Computed values

tetragonal RhPt5(1 1 0) surface (P4/mmm), thickness t = 3.9 Å; DFT (r2SCAN); surface energy: 2.15 J/m2
rhombohedral Sc2BiTe(11-20) surface (R-3m), thickness t = 4.2 Å; DFT (LDA); surface energy: 0.89 J/m2
monoclinic Ge2Si2C(0 1 0) surface (Cm), thickness t = 3.6 Å; DFT (LDA) (remark: doubtful: it includes the strain energy of another functional's geometry); surface energy: 1.05 J/m2
tetragonal Fe3Co3Ni(1 1 0) surface (I4mm), thickness t = 8.7 Å; DFT (PBEsol); surface energy: 2.86 J/m2
tetragonal Sc4NbCo5(1 0 1) surface (P4/mmm), thickness t = 12.1 Å; DFT (r2SCAN); surface energy: 2.26 J/m2
tetragonal Pd4Cu5(1 1 0) surface (I4/mmm), thickness t = 11.3 Å; hybrid DFT (HSE06) (remark: doubtful: it includes the strain energy of another functional's geometry); surface energy: 1.38 J/m2
Hf3TiBi2P2 (P3m1), (11-20) surface, 9.4 Å film; DFT (r2SCAN); surface energy: 1.49 J/m2
orthorhombic CuZn3Ga(0 1 0) surface (Cmcm), thickness t = 11.5 Å; r2SCAN+rVV10; surface energy: 1.25 J/m2
rhombohedral Mg4Au3In(10-10) surface (R-3m), thickness t = 5.4 Å; hybrid DFT (HSE06) (remark: doubtful: it includes the strain energy of another functional's geometry); surface energy: 0.76 J/m2
hexagonal MgAg3Zn3(0001) surface (P63/m), thickness t = 9.0 Å; DFT (LDA) (remark: doubtful: it includes the strain energy of another functional's geometry); surface energy: 1.46 J/m2
Cr4SnS8 (F-43m), (001) surface, 10.0 Å film; hybrid DFT (HSE06) (remark: doubtful: it includes the strain energy of another functional's geometry); surface energy: 0.28 J/m2
orthorhombic Cu2SiS3(1 0 0) surface (Cmc21), thickness t = 10.8 Å; PET-MAD-S 1.6+D3(BJ) (machine-learned potential); surface energy: 0.46 J/m2